{"formula": "bare NiSi(010), in the setting Pnma, whose b is the shortest axis", "case": "C atom (bonded to N and 3 C) of intact adsorbed tBuNH2, coverage 0.89 per nm²", "xc": "r2SCAN+rVV10", "remark": "the thin slab distorts; the surface is metastable, as it has a lower form", "bond length C-N [Å]": 1.52, "shortest bond length C-C [Å]": 1.52, "longest bond length C-C [Å]": 1.53, "height above the adsorbate-free surface's top heavy atom [Å]": 3.0}
{"formula": "bare cubic TaN(100), distorted", "case": "C atom (bonded to N and 2 C; one of 2 alike) of intact adsorbed benzotriazole, coverage 0.65 per nm²", "xc": "r2SCAN+rVV10", "remark": "the thin slab distorts; the surface is metastable, as it has a lower form", "bond length C-N [Å]": 1.37, "bond length C-C [Å]": 1.40, "height above the adsorbate-free surface's top heavy atom [Å]": 2.1}
{"formula": "c-BN", "case": "C substitutional on B complexed with a B-site vacancy (C(B)–V(B)), charge state -1, Cs symmetry", "xc": "HSE06 at r2SCAN's lattice", "bond length C-N (the shortest at the defect) [Å]": 1.402}